Calculated properties

ordered ZrS$_{1.75}$Te$_{0.25}$ in #160, same cell size and shape as Sn$_{4}$S$_{7}$Te
functional: DFT-r2SCAN
mean distance to the nearest neighbour: 2.597 Å
mean distance from the Zr site to its 6 nearest neighbours: 2.617 Å